DFT results

[GGA-PBEsol] orthorhombic GeO4Ti (space group Cmmm, #65), +0.75% uniaxial strain parallel to [001]: atomic volume = 10 Å3/atom
[r²SCAN] monoclinic MgS2Te2Zn3 (space group C2, #5), -0.8% uniaxial strain parallel to [100]: atomic volume = 25 Å3/atom